| Crystal | Symmetry | System | Theory | Remark | Result |
|---|---|---|---|---|---|
| OH adsorbed on N/Ti-terminated TiN(100) | - | - | r2SCAN+rVV10//rev-vdW-DF2 | the same calculation in rev-vdW-DF2 missed its lab check | formation energy (against H2O(g) and H2(g)) -1.12 eV |
| Sn-O bond breaking by H2O in the water-solvated Sn(OH)3-OSn(OH)3 cluster model of SnO2 | - | 1 further explicit water, in pure water, hydrolysis | PBE0-D3(BJ)/SMD//B3LYP-D4 | this method missed its lab check; the metal has fewer neighbors than in many solids, so may react far more easily than its film; the metal may hold too few waters; ωB97M-V's barriers on metals are below measured ones; forms with a further bridge, which can be much lower, were left out | Gibbs energy barrier at 25 °C (largest rise from the reactants or any minimum reached first) 27.4 kJ/mol; log10 of the Eyring rate per bond in s⁻¹ (25 °C, in pure water) 8.0 |
| rutile TiO2 with 1 P for Ti and 1 N for O in 8 formula units | - | lowest arrangement found, stress-free, space group P1, the ideal rutile cell's axes a ≤ b | PBEsol | not checked against measurements; undoped rutile TiO2 comes out much too soft; includes local shifts around the defects | mean polar displacement of Ti along a 0.005 Å; mean polar displacement of Ti along b 0.018 Å; mean polar displacement of Ti along c 0.021 Å |
| atomic F on the bare rutile GeO2(110) surface | - | surface coverage 0.93 /nm² | r2SCAN+rVV10 | a self-trapped state could be lower; the gap nearly closes, so it's sensitive to the cell and method | net Bader charge on the adsorbate -0.71 e; vacuum level shift on adsorption 0.39 eV; magnitude of the adsorbate's Hirshfeld spin moment 0.00 μB |
| removal of one oxygen atom from an isolated AsOF2 molecule to leave AsF2 | - | - | CCSD(T)//ωB97X-D3(BJ) | not checked against measurements | bond dissociation energy at 0 K 3.40 eV |
| amorphous In-Ga-Zn-O (In:Ga:Zn = 1:4:1) | - | Ga atom (with a share of the trapped electrons; neighbours O at 1.85, 1.85 and 1.97 Å; nearest metal Ga at 2.51 Å; 1.62 Å from the defect) at an O vacancy (charge 0; the missing O was bonded to 3 Ga; nearest metals Ga at 1.4 Å, Ga at 1.6 Å, Ga at 2.1 Å, Ga at 2.8 Å and Ga at 3.4 Å) | LAK ΔSCF on r2SCAN geometries | not checked against measurements; a learned potential made the glass | core-level Ga 2p binding-energy shift (relative to its element's mean in the defect-free film) -0.98 eV |
| a-SiO2 with an OH site density of 4.1 sites/nm² | - | bis(cyclopentadienyl)ruthenium adsorbed on a full inhibitor layer of bis(dimethylamino)dimethylsilane (bound by SiMe2(NMe2)2 + H* → SiC4H12N* + C2H7N; 2.1 per nm²), 1.45 nm² surface unit cell | optB88-vdW//r2SCAN+rVV10 | not checked against measurements; one patch of a glass that a learned potential made; the slab has a lower form | molecular adsorption energy (negative if bound) -0.98 eV |
| bare copper(110) | - | reaction [C4H9S]* + Hf(NMe2)4 → NMe2* + [C4H9S]Hf(NMe2)3 (Hf(NMe2)4 = tetrakis(dimethylamido)hafnium) at a full inhibitor layer of butanethiol (bound by BuSH → C4H9S* + ½ H2; 5.6 per nm²), less one molecule per cell,, 10 Pa gas pressure, 1.08 nm² cell | transition-state theory on rev-vdW-DF2//r2SCAN+rVV10 | not checked against measurements; a higher saddle may lie on the way; a surface atom is drawn up, over an unknown barrier; an inhibitor lifts off the surface, over an unknown barrier; from a constrained structure, not a true saddle; the true top may be higher; with estimated vibrations | log10 of the net rate per site in s⁻¹, ignoring competing reactions (150 °C) -27.1; log10 of the net rate per site in s⁻¹, ignoring competing reactions (250 °C) -23.0; log10 of the net rate per site in s⁻¹, ignoring competing reactions (350 °C) -20.1 |
| Fe3C-type Pd3Si | - | at the r2SCAN equilibrium geometry, lattice constants ordered c < a < b | HSE06 + Boltzmann transport with a constant mean free path | not checked against measurements | transverse orbital magnetoresistance Δρ/ρ (averaged over three axes, with field times mean free path at 100 T nm) 3.0 %; transverse orbital magnetoresistance Δρ/ρ (averaged over three axes, with field times mean free path at 1000 T nm) 86 %; longitudinal orbital magnetoresistance Δρ/ρ (averaged over three axes, with field times mean free path at 100 T nm) 1.8 %; longitudinal orbital magnetoresistance Δρ/ρ (averaged over three axes, with field times mean free path at 1000 T nm) 31 % |
| thermal ALD of Ir on Ir(111) from IrF6, then SiH4 | - | doses: 10 Pa for 2 s then 100 Pa for 10 s, with 5 s purges | a mean-field microkinetic model on r2SCAN+rVV10//rev-vdW-DF2 (worse than guessing on published processes) | this model missed its lab check; some by-products' volatility is assumed; self-limited growth | net Ir growth per cycle (400 °C) 0.18 atoms/nm² |
| diamond cubic Si | Fd-3m | B on Si's site next to Pt on Si's site, charge -1, Cs symmetry, local vibrational mode: the 3rd highest of 3 | r2SCAN | less sure, as it changed much in a smaller cell | share of the mode's kinetic energy (on the defect's B) 0.77; share of the mode's kinetic energy (on a Si 2.10 Å from the defect's B) 0.07; share of the mode's kinetic energy (on a Si 2.01 Å from the defect's B) 0.04; angle of the motion from a ⟨110⟩ direction (for the defect's B) 11 degrees |
| amorphous Si3N4, surface groups: 4.3 NH2/nm² + 4.3 NH/nm² | - | reaction [C2F3O2]* + Ru(EtCp)2 → EtCp* + [C2F3O2]Ru(EtCp) (Ru(EtCp)2 = bis(ethylcyclopentadienyl)ruthenium) at a full inhibitor layer of CF3COOH (bound by CF3COOH + NH2* → C2O2F3* + NH3; 3.4 per nm²), 10 Pa gas pressure, 1.16 nm² cell | transition-state theory on HSE06-D3(BJ)//r2SCAN+rVV10 | not checked against measurements; a structure isn't fully relaxed; from a constrained structure, not a true saddle; its edge-sharing tetrahedra may be unusually reactive; one patch of a glass that a learned potential made; other bonds change too; the slab has a lower form; with estimated vibrations | log10 of the rate constant of the reaction from the adsorbed state in s⁻¹ (250 °C) -48.5 |